{"compound": "zincblende GaP", "space_group": "F-43m", "system": "antimony at the gallium position (Sb_Ga), charge 0, atom: P with 3 Ga at 2.32 to 2.36 Å and 1 Sb at 2.63 Å, 2.6 Å from the defect", "method": "HSE06 ΔSCF on r²SCAN geometries", "remark": "such values missed their lab check, which had only other elements; one k-point can split like atoms by about 0.3 eV", "core-level P 2p binding-energy shift (relative to the perfect crystal) [eV]": -0.54}